bixbyite dysprosium oxide, Ag atom occupying a Dy lattice site, Wyckoff 8a site, 6-fold coordinated by O, mean neighbour distance 2.28 Å by r2SCAN with HSE06 band edges -> highest stable charge state 2 e, minimum stable charge state -2 e
alpha-tellurium dioxide, Se atom occupying an O lattice site by DD-RSH-CAM (remark: a further charge may be stable) -> highest stable charge state 4 e, minimum stable charge state -2 e
w-indium nitride, interstitial K atom by HSE06 hybrid DFT (remark: a lower state may be missing; this method missed its lab check) -> highest stable charge state 1 e, minimum stable charge state 0.00 e
rhombohedral LaAlO3 in R-3c, Li on Al's site by r2SCAN with HSE06 band edges (remark: a further charge may be stable) -> highest stable charge state 0.00 e, minimum stable charge state -2 e